crystal, case, method, remark, abs. face-to-face vacuum-level offset [eV]
a free-standing (001) film of 6 cation layers cut from monoclinic (P21/c) ZrO2, with 2 HCl taken up on each face per 27 Å² cell, PBEsol on r2SCAN+rVV10 geometries, not checked against measurements; sensitive to the arrangement of H, 0.01